CpZr(NMe2)3 precursor adsorbed on clean Al(111), adsorbed as the whole molecule, 0.91 per square nanometre / r2SCAN+rVV10 (remark: partly dissociated, with a bond stretched by over 18%) / shortest bond from adsorbate Zr to surface Al: 3.13 Å / shortest bond from adsorbate N to surface Al: 1.97 Å / largest adsorption-induced change in Zr-N bond length: 0.477 Å / largest adsorption-induced change in Zr-C bond length: -0.075 Å / largest adsorption-induced change in C-N bond length: 0.032 Å
Si3Ge (P-4m2) with V on 2.08% of the Si sites (7.5×10²⁰ cm⁻³), ordered alloy, periodic array of neutral dopants, site beside 2 Si and 2 Ge, at the undoped r2SCAN lattice, site symmetry mm2, no spin-orbit coupling / LAK on r2SCAN geometries (remark: not checked against measurements; another form is close in energy, and other methods may prefer it) / first moment of the minority-spin V d-derived conduction-band level, measured from the VBM: 1.70 eV / bottom of the minority-spin vanadium d level in the conduction band above the valence band edge: 1.00 eV / top of the minority-spin V d level in the conduction band above the valence band edge: 2.67 eV / occupancy f of the V-d level in the CB (minority spin): 0.0 % / minority-spin V d conduction-band level weight on V: 52 %
self-trapped holes (a peroxide at charge +2) in amorphous InGaZnO4 (cooled at 270 K/ps) / HISS (remark: a learned potential made the glass; not checked against measurements, and a related check on crystals missed) / std. dev. of the (+2/0) CTL over VBM sites: 0.23 eV / site-to-site standard deviation of the +2/0 thermodynamic transition level measured from the valence band maximum (sites at the valence band edge): 0.25 eV
bare NiSi(010), in the setting Pnma, whose b is the shortest axis, C atom (bonded to 2 C and 2 Co) of intact adsorbed dicobalt hexacarbonyl tert-butylacetylene, coverage 0.44 per nm² / RPBE ΔSCF on r2SCAN+rVV10 geometries (remark: not checked against measurements; the thin slab distorts; the surface is metastable, as it has a lower form; partly dissociated, with a bond stretched by over 18%; a bond of the surface opens) / core-level C 1s binding-energy shift (relative to C bonded to 2 C and 2 Co in gaseous CCTBA, after adding the adsorbate-free surface's work function): -2.18 eV
amorphous GeSe2, one CO2 molecule, at one cell's bottleneck, centred 1.75 Å from the nearest atom of the undisturbed glass, closest contact C to Se 2.99 Å / r2SCAN+rVV10 (remark: not checked against measurements; a learned potential made the glass; counted from a lower form of the glass) / overall permeation barrier along the optimal minimum-energy path (MEP) through the glass, referenced to the isolated gas species: 0.88 eV / migration energy E_m (deepest site to the peak of the lowest-barrier path across the glass): 1.32 eV / ZPE-corrected minus uncorrected permeation barrier: 0.02 eV
O vacancy plus H close to the interface between SiO2 and a polar face of GaN, interface 2, GaN (000-1) (N face)/amorphous SiO2, d = 1.4 Å into the SiO2 / r²SCAN (remark: one site in one model; one charge is only metastable; the passivant doesn't stay bonded at the defect; the same calculation in HSE06 missed its lab check) / +1/0 trap level above the GaN valence band edge: 3.52 eV
transition state 2 of the aqueous-phase Sc(OH)2(H2O)-OSc(OH)2(H2O) + HCl reaction (Sc–O scission, cluster model of Sc2O3), 3 further explicit waters, etchant at 1 mol/L, its parts already together, a path on which the metal first binds the new group; at this point: Sc-O breaks / B3LYP-D4/C-PCM / magnitude of the imaginary frequency ν‡: 76 cm-1
the gas-phase protolysis MoO2(OH)Cl + H2O → MoO2(OH)2 + HCl / PW6B95-D3(BJ)//ωB97X-D3(BJ) (remark: the same calculation in ωB97M-V missed its lab check on transition metals' reaction enthalpies) / ΔH of reaction at 298 K: 26.8 kJ/mol
HfB2 (P6/mmm, #191), Hf-site Nb (NbHf), rich limits from the elemental reference phases or the onset of spontaneous vacancy formation, neglecting secondary compound phases / optB86b-vdW on r2SCAN geometries (remark: not checked against measurements; may not be converged with the cell's size) / dissolution energy of Nb from bulk Nb (Hf-rich): 0.85 eV / dissolution energy of Nb from bulk Nb (B-rich): -2.27 eV
bare zinc-blende ZnS(110), etch step Cl2(g) → Cl (on 1 S) + Cl (on 1 Zn) (Cl2 breaking its Cl-Cl bond), 1.22 nm² cell / ωB97M-V//r2SCAN+rVV10 (remark: not checked against measurements) / binding energy of the reactant on the surface before reaction (negative if bound): -0.28 eV / ΔE from the separated reactants to the product: -0.64 eV
Ir(111) slab with a p(2×2) array of O adatoms in threefold fcc positions (¼ monolayer), C atom (bonded to H, C and 2 Co, and to Ir of the surface) of intact adsorbed dicobalt hexacarbonyl tert-butylacetylene, coverage 0.98 × 10¹⁴ cm⁻² / r2SCAN ΔSCF on r2SCAN+rVV10 geometries (remark: not checked against measurements; at best metastable, as a reacted form is lower) / core-level C 1s binding-energy shift (relative to C bonded to H, C and 2 Co in gaseous CCTBA, after adding the adsorbate-free surface's work function): -0.18 eV
wurtzite-phase Al0.67Sc0.33N (0001) layer between two grounded Ir-terminated IrAl (001) contacts, 8 cation planes thick, ordered alloy with zigzag chains of the rarer cation, CsCl-type IrAl strained to fit the film, abrupt single-domain model, polarized from bottom to top, with one N moved from the film's outermost layer into the electrode at the bottom interface, one per 83 Å², neutral cell, planes counted from the interface that the polarization points away from / r2SCAN+rVV10 (remark: not checked against measurements; the electrode is strained by up to 5.7%) / layer-resolved density of states at E_F for cation layer 1: 0.020 per eV per cation / layer-resolved density of states at E_F for cation layer 2: 0.0019 per eV per cation / layer-resolved density of states at E_F for cation layer 3: 0.00024 per eV per cation / layer-resolved density of states at E_F for cation layer 4: 8.9e-05 per eV per cation / layer-resolved density of states at E_F for cation layer 5: 0.00040 per eV per cation / layer-resolved density of states at E_F for cation layer 6: 0.0018 per eV per cation
t-HfO2, Hf-site Mg (MgHf) / DD-RSH-CAM / charge-state transition level (0/2+) referenced to the VBM: 2.27 eV / charge-state transition level (0/2+) under the CBM: 5.08 eV
one chlorine atom introduced into the amorphous Ru37Ta37N26 structure, in one cell, at the highest saddle of the easiest endless path, with nearby atoms Ru 2.25, Ru 2.26, Ru 2.33, Ru 2.37, Ru 2.44, Ta 2.47 Å away, without zero-point energy / r²SCAN (remark: not checked against measurements; an unconverged hop may be higher; for H in metallic glasses such barriers are mostly above the measured ones; a learned potential made the glass) / per-atom permeation barrier relative to gaseous Cl2: 3.54 eV
wurtzite AlN (P63mc), Ti on Al's site next to Zn on Al's site, charge +1, spin 1/2, about Cs symmetry, nucleus: N with 4 Al at 1.89 to 1.90 Å, 2.93 Å from the atom with the most spin / DD-PBE0 on HSE06 geometries / ¹⁴N isotropic hyperfine coupling constant: 2.72 MHz / dipolar hyperfine coupling T of ¹⁴N (A∥ = A_iso + 2T): 2.75 MHz / ¹⁴N nuclear quadrupole coupling constant: 0.34 MHz / ∫(ρ↑ − ρ↓) dV over the atom's Voronoi cell: 0.049 electrons
N_1 on Hf(0001) / r2SCAN+rVV10 (remark: this method missed its lab check on barriers; the program warned about an electronic state; the slab's magnetism may be an artefact) / adatom migration barrier for hopping in the most favourable direction: 1.094 eV